Computed values

1. Si(111) with one F on each top Si atom, etch step (*Si)3Si• + NF3(g) → (*Si)3SiF + NF2(g) (the dangling bond taking F from NF3), surface area of 1.15 nm² per cell: HSE06-D3(BJ)//r2SCAN+rVV10 with a ωB97M-V cluster correction (remark: r2SCAN+rVV10 missed its lab check on barriers; semilocal DFT tends to lower or remove radicals' barriers) forward activation barrier starting from the adsorbed reactant 0.38 eV, energy of the transition state relative to the isolated reactants 0.25 eV, E_a,rev (from the adsorbed products) 3.56 eV, overall activation barrier including product desorption (maximum energy increase from any state to a subsequent one) 0.38 eV
2. a-SiO2 with 4.1 OH/nm², etch step (*O)3Si(OH) + HF(g) → (*O)3SiF + H2O(g) (HF replacing OH), Si site, starting Si-O bonds (Å): 1.59, 1.61, 1.64, 1.65, cell 1.45 nm²: ωB97M-V//r2SCAN+rVV10 with a CCSD(T) cluster correction (remark: r2SCAN+rVV10 missed its lab check on barriers; a lower path may exist; one patch of a glass that a learned potential made; one site of one small amorphous model; the surface is metastable, as it has a lower form) forward activation barrier starting from the adsorbed reactant 1.63 eV, energy of the transition state relative to the isolated reactants 1.03 eV, E_a,rev (from the adsorbed products) 1.85 eV